Calculated properties

Within MPB, on r²SCAN+rVV10 with the gap of HSE06, K<sub>2</sub>NaInAs<sub>2</sub> (Ibam, #72) is found to have a minimum wavelength for anomalous GVD in a waveguide of 1106 nm.
KBa<sub>4</sub>Bi<sub>3</sub>O (I4/mcm, #140) was studied in MPB, on r²SCAN with the gap of HSE06, where its minimum wavelength for anomalous GVD in a waveguide equals 1099 nm.
Within MPB, on r²SCAN+rVV10 with the gap of HSE06, Ba<sub>2</sub>HfS<sub>4</sub> (I4/mmm, #139) is found to have a minimum wavelength for anomalous GVD in a waveguide of 952 nm.
Within MPB, on r²SCAN with the gap of HSE06, ilmenite-type MgGeO3 (R-3) is found to have a minimum wavelength for anomalous GVD in a waveguide of 531 nm.
tetragonal lead bismuth niobate was studied in MPB, on r²SCAN with the gap of HSE06, where its minimum wavelength for anomalous GVD in a waveguide equals 604 nm.
ordered Sn<sub>0.75</sub>Ge<sub>0.25</sub>O<sub>2</sub> (P3<sub>2</sub>21, #154) was studied in MPB, on r²SCAN with the gap of HSE06, where its minimum wavelength for anomalous GVD in a waveguide equals 832 nm.
SrGa<sub>2</sub>As<sub>2</sub> (P2<sub>1</sub>/c, #14) was studied in MPB, on r²SCAN+rVV10 with the gap of HSE06 (remark: the shortest wavelength that was tried), where its minimum wavelength for anomalous GVD in a waveguide equals 911 nm.
Within MPB, on r²SCAN with the gap of HSE06, quartz (silicon(IV) oxide) (P3<sub>2</sub>21, #154) is found to have a minimum wavelength for anomalous GVD in a waveguide of 714 nm.
Within MPB, on r²SCAN+rVV10 with the gap of HSE06, Sb<sub>2</sub>TeSe<sub>2</sub> (R3m, #160) (remark: the shortest wavelength that was tried) is found to have a minimum wavelength for anomalous GVD in a waveguide of 2151 nm.
K<sub>2</sub>Ti(AsO<sub>4</sub>)<sub>2</sub> (P-3, #147) was studied in MPB, on r²SCAN with the gap of HSE06, where its minimum wavelength for anomalous GVD in a waveguide equals 817 nm.
Within MPB, on r²SCAN with the gap of HSE06, Ag<sub>2</sub>ZnSiTe<sub>4</sub> (I-4, #82) is found to have a minimum wavelength for anomalous GVD in a waveguide of 969 nm.
Within MPB, on r²SCAN with the gap of HSE06, NaSrHfTaO<sub>6</sub> (Pc, #7) is found to have a minimum wavelength for anomalous GVD in a waveguide of 624 nm.
boron monosulfide (R3m, #160) was studied in MPB, on r²SCAN with the gap of HSE06, where its minimum wavelength for anomalous GVD in a waveguide equals 509 nm.
Ruddlesden–Popper K<sub>2</sub>SrTa<sub>2</sub>O<sub>7</sub> was studied in MPB, on r²SCAN with the gap of HSE06, where its minimum wavelength for anomalous GVD in a waveguide equals 634 nm.
Within MPB, on r²SCAN with the gap of HSE06, α-strontium metasilicate is found to have a minimum wavelength for anomalous GVD in a waveguide of 637 nm.
Zr<sub>3</sub>SiO<sub>8</sub> (I-42m, #121) was studied in MPB, on r²SCAN with the gap of HSE06, where its minimum wavelength for anomalous GVD in a waveguide equals 526 nm.